Q: What does r²SCAN give for interstitial Cl diffusion in columbium carbide (Fm-3m) (at the energy minimum Cl displaces one C atom and sits on its lattice site) (remark: not checked against measurements; the small cell strains the interstitial, raising its energy; the small cell strains the saddle, raising its energy; a lower path may have been missed; reaching this path from the most stable site may cost more)?
A: The Em (3D diffusion, without ZPE) is 4.18 eV and the zero-point-corrected energy barrier to three-dimensional migration is 4.18 eV.

Task: estimate the HSE result for an O vacancy holding one H (charge 0; as H on metal; the missing O was bonded to 2 In and 1 Zn; nearest metals In at 2.3 Å, Zn at 2.5 Å, Zn at 2.6 Å, In at 2.7 Å and In at 2.8 Å) in amorphous indium zinc oxide with an atomic In:Zn ratio of 1:5 (remark: not checked against measurements; a learned potential made the glass; the structure isn't a minimum in HSE06).
Answer: relative energy referenced to the average of the two adjacent charge states (if positive, not stable at any Fermi level) 1.75 eV

Q: What does HSE give for Pt on Al's site in wurtzite AlN (P63mc) (net spin 1 μB at charge -2 and 0 μB at charge -3)?
A: The mass-weighted displacement ΔQ between charge states -2 and -3 is 5.52 amu^½ Å and the maximum displacement of any atom between the q = -2 and q = -3 geometries is 0.36 angstrom.

Q: What does HSE give for the Ti_Mg-Sc_Mg associate in magnesium monoxide (global-minimum configuration found for each charge state) (remark: the supercell may bias an open shell's anisotropy; not checked against measurements)?
A: The biaxial strain coefficient of the defect formation energy ((001) plane, tensile positive), lowest value over all orientations, charge state 0 is -126 meV/%, the (dE_f/dε_∥)_max over orientations, (001) biaxial strain, tension positive, q = 0 is -102 meV/%, the rate of change of the formation energy with uniaxial-stress tensile strain along [110], q = 0, lowest value over orientations is -84 meV/% and the strain derivative of the defect formation energy for uniaxial stress along [110] (tensile strain positive), charge state 0, maximum over defect orientations is -13 meV/%.

Q: What does HSE give for Hf on Al's site next to Si on Al's site in θ-Al2O3 (C2/m) (charge +1, spin 1/2, on the Al site with 4 O at a mean 1.77 Å and the Al site with 6 O at a mean 1.93 Å, about Cs symmetry, nucleus: O with 2 Al at 1.76 to 1.81 Å and 1 Hf at 2.04 Å, 2.04 Å from the atom with the most spin, mean of 2 alike) (remark: this charge is never the stable one)?
A: The ¹⁷O HFC principal value Aii (lowest in magnitude) is -19.0 MHz, the ¹⁷O HFC principal value Aii (second largest in magnitude) is -19.4 MHz, the ¹⁷O HFC principal value Aii (greatest in magnitude) is -43.9 MHz and the core-polarisation term of the isotropic ¹⁷O HFCC is 4.57 MHz.

Q: What does r²SCAN on HSE06 geometries give for Ti on Ga's site in zinc-blende GaAs (F-43m) (charge 0, spin 1/2, about D2d symmetry, nucleus: Ga with 4 As at 2.45 to 2.46 Å, 4.01 Å from the atom with the most spin, mean of 4 alike)?
A: The N↑ − N↓ in the atom's Voronoi cell is -0.002 electrons.

Task: estimate the GGA-PBEsol result for interstitial Cr diffusion in ferroelectric orthorhombic hafnium(IV) oxide (path: the lowest for long-range travel along one line, charge 0) (remark: a change of spin could lower the barrier; not checked against measurements).
Answer: diffusion barrier 2.62 eV and migration volume (positive if pressure raises the barrier) 4.6 Å^3

Task: estimate the rev-vdW-DF2//r²SCAN+rVV10 result for the ligand transfer F* + Ga(CH3)3 → CH3* + GaF(CH3)2, which hands CH3 to a top Si atom (originally bonded to 3 O and 1 F) on amorphous SiO2 with 4.1 F per nm² (1.45 nm² cell) (remark: not checked against measurements; one patch of a glass that a learned potential made; the surface is metastable, as it has a lower form).
Answer: adsorption energy before reaction (negative if bound) -0.51 eV, ΔEr from isolated reactants to desorbed products -0.03 eV, energy of the adsorbed products relative to the separated reactants, before desorption -0.47 eV and product desorption energy 0.45 eV

Q: What does HSE give for diffusion of the Zn_Ga-V_Ga complex in gallium monophosphide (path: the lowest for long-range travel, charge -4) (remark: the pair may not be bound; a rival form or path lies close; not checked against measurements)?
A: The migration volume (positive if pressure raises the barrier) is 0.3 Å^3, the dE_m/dε for in-plane biaxial strain, (001) plane (ε > 0 in tension, min. over orientations) is -50 meV/%, the highest slope of migration energy vs. tensile biaxial strain in the (001) plane among hop orientations is 93 meV/%, the min. dE_m/dε over orientations (uniaxial stress ∥ [110], tensile ε > 0) is -27 meV/% and the highest change in migration barrier per unit tensile strain over all orientations, uniaxial stress along [110] is 60 meV/%.

Task: estimate the LAK ΔSCF on r²SCAN geometries result for a metal with a share of the trapped electrons at interstitial H (charge -1; with two electrons trapped on metals) in amorphous In-Ga-Zn oxide (In:Ga:Zn = 5:1:3) (remark: not checked against measurements; a learned potential made the glass; most sites may ionize in a larger cell; most sites include a lasting rearrangement of the glass; most sites are probably less stable than at charge +1).
Answer: Zn 2p ΔBE spread (1σ over the 7 selected sites that are Zn) 0.11 eV

Q: What does LC-ωPBE-D3(BJ)/SMD//B3LYP-D4 with no outer waters give for the aqueous conversion of [WCl2(OH)3(H2O)]⁻ (octahedral, triplet) to [WCl2(OH)3]⁻ (trigonal bipyramidal, triplet) (balanced by liquid water) (remark: not checked against measurements)?
A: The standard Gibbs energy change at 25 °C is -1.9 kJ/mol.

Task: estimate the HSE result for polar Pca2₁ Hf0.25Zr0.75O2 containing La on 12.5% of cation sites together with compensating O-site vacancies on 3.12% of O sites (no applied stress, random alloy modelled by one Zr21Hf7La4O62 SQS, single-domain, axis convention: 1 the longest axis, 3 parallel to P on the fluorite-referenced branch) (remark: not checked against measurements; the polar phase is strongly distorted).
Answer: 33 component of the piezoelectric stress tensor e -0.58 C/m2, 31 component of the piezoelectric stress tensor e -0.86 C/m2, 32 component of the piezoelectric stress tensor e -0.87 C/m2, 15 component of the piezoelectric stress tensor e -0.03 C/m2 and 24 component of the piezoelectric stress tensor e 0.58 C/m2